crystal & space group & system & method & remark & result \\
\hline
Rh$_2$Cu$_3$ & R$\bar{3}$m & +1.5% (0001) biaxial strain & r²SCAN & without LO-TO splitting & highest-frequency Γ mode without LO–TO splitting 254 cm^-1 \\
LaHf$_2$In$_3$ & P4/mmm & - & WC & - & DOS within ~0.2 eV of E$_F$ 0.818 states/eV per atom \\
WRu$_3$ & Pmmn & - & r²SCAN+SOC & - & DOS within ~0.2 eV of E$_F$ 0.963 states/eV per atom; relative energy vs. the P63/mmc polymorph 15.79 meV atom⁻¹ \\
aluminium niobate (AlNbO$_4$) & Cmmm & - & DFT-LDA & doubtful: it includes the strain energy of another functional's geometry & relative energy vs. the I$\bar{4}$m2 polymorph -21.16 meV atom⁻¹ \\